Simulation summary

Within PBEsol, chalcopyrite AgInSe2 (+2% biaxial strain in the (001) plane) is found to have a lowest zone-center optical phonon frequency (negative if imaginary) of 26.10 cm^-1.
N2TaZr (P-6m2, #187) was studied in PET-MAD-S 1.6 (machine-learned potential), where its average volume per atom equals 11.2 A^3/atom.
Within PW91, a sheet of Sn3S2Se4 (remark: doubtful) is found to have a CBM depth below vacuum of 5.34 eV.
AlFeIn2O6 (C2/m, #12) was studied in PBEsol (remark: doubtful), where its net magnetic moment μ equals 0.21 μ_B/atom.